DFT results

Formula; Space group; System; Theory; Remark; Result
TiZrH4; C2/m, monoclinic; -3% (001) biaxial strain; MACE-MPA-0 (machine-learned potential); doubtful; "energy relative to the unstrained cell 10.58 meV/atom; mean in-plane stress, positive in tension -6.735 GPa"
wolframite-type MgWO4; P2/c; -1% biaxial strain in the (010) plane; r²SCAN; -; electron effective mass 2.08 electron masses